Computed values

| formula | space group | functional | result |
|---|---|---|---|
| ZnCs₂SiSe₄ | Fddd | r2SCAN+rVV10 shifted to the HSE06 gap | refractive index at long wavelengths 2.08; electronic permittivity 4.33; refractive index at 589 nm 2.16; birefringence at long wavelengths 0.114; birefringence at 589 nm 0.126; Abbe number 19 |
| C8H9F2N3O4 | P21 | r2SCAN+rVV10 shifted to the HSE06 gap | refractive index at long wavelengths 1.67; electronic permittivity 2.77; refractive index at 589 nm 1.69; birefringence at long wavelengths 0.153; birefringence at 589 nm 0.172; Abbe number 32 |
| ThLiRbSe₃ | Cmcm | r2SCAN+rVV10 shifted to the HSE06 gap | refractive index at long wavelengths 2.28; electronic permittivity 5.21; refractive index at 589 nm 2.42; birefringence at long wavelengths 0.181; birefringence at 589 nm 0.235; Abbe number 11 |
| GdRa₂SbO₆ | Fm3̄m | r2SCAN shifted to the HSE06 gap | refractive index at long wavelengths 1.97; electronic permittivity 3.89; refractive index at 589 nm 2.00; Abbe number 44; onset of direct absorption at 1 per μm 5.46 eV; computed onset above band gap 0.21 eV |
| Mn4O7 | P-1 | r2SCAN+U shifted to the HSE06 gap | refractive index at long wavelengths 3.18; electronic permittivity 10.1; refractive index at 589 nm 3.24; birefringence at long wavelengths 0.386; birefringence at 589 nm 0.520; onset of direct absorption at 1 per μm 1.20 eV |
| CoRbFr₂F₆ | Immm | r2SCAN+U shifted to the HSE06 gap | refractive index at long wavelengths 1.57; electronic permittivity 2.46; refractive index at 589 nm 1.58; Abbe number 51; onset of direct absorption at 1 per μm 4.24 eV; computed onset above band gap 0.18 eV |
| PdBiAgSe₃ | P2₁2₁2₁ | r2SCAN+rVV10 shifted to the HSE06 gap | refractive index at long wavelengths 4.11; electronic permittivity 16.9; refractive index at 589 nm 4.29; birefringence at long wavelengths 0.476; birefringence at 589 nm 1.058; onset of direct absorption at 1 per μm 1.27 eV |
| CrIn₂F₈ | C2/m | r2SCAN+U shifted to the HSE06 gap | refractive index at long wavelengths 1.54; electronic permittivity 2.37; refractive index at 589 nm 1.59; birefringence at long wavelengths 0.025; birefringence at 589 nm 0.085; onset of direct absorption at 1 per μm 2.48 eV |